{"formula": "Sn₃Te₄", "sg": "R3̄m, rhombohedral", "case": "neutral Ne interstitial (Neᵢ), 28-atom supercell, Sn-rich conditions", "xc": "MACE-MPA-0 (machine-learned potential)", "remark": "doubtful: it includes the strain energy of another functional's geometry", "E_f [eV]": 0.27}
{"formula": "Sc2Fe3Ir", "sg": "R-3m", "case": "neutral Sc-on-Ir antisite, 24-atom cell, from the pure elements", "xc": "PBEsol", "E_f [eV]": 2.49}
{"formula": "PdGa", "sg": "P213", "case": "(001) surface, 9.8 Å film", "xc": "N12", "workfunction [eV]": 4.14}
{"formula": "AlCr", "sg": "P4/nmm, tetragonal", "case": "(100) surface, 11.9 Å thick", "xc": "r²SCAN", "workfunction [eV]": 4.26}